{"compound": "osmium monosilicide", "space_group": "#221", "system": "freestanding 2.29-nm-thick (110)-oriented thin film, 11-layer slab at 300 K, current in the [001] direction", "method": "PBEsol + non-self-consistent spin-orbit coupling on rescaled r2SCAN geometries", "remark": "not checked against measurements", "ballistic electrical conductance per unit transverse length [G₀/nm]": 14.7, "ballistic conductance per unit cross-sectional area [×10¹⁵ S/m²]": 0.497, "ballistic conductance per unit area normalised by its bulk value": 1.40, "ratio of electrical conductivity to that of the bulk for a common constant relaxation time": 0.868}